{"compound": "amorphous InGaZnO4 (cooled at 270 K/ps)", "system": "Ga atom (bonded to 4 O; 3.00 Å from the defect) at interstitial H (charge -1; as H on metal; nearest metals Zn at 1.7 Å, In at 1.9 Å, Zn at 2.6 Å, Ga at 2.8 Å and Ga at 3.0 Å)", "method": "r2SCAN", "remark": "such values missed their lab check; a learned potential made the glass; usually not the lowest form at this charge", "quadrupole coupling C_Q of ⁷¹Ga [MHz]": 19.5, "field-gradient asymmetry η": 0.39}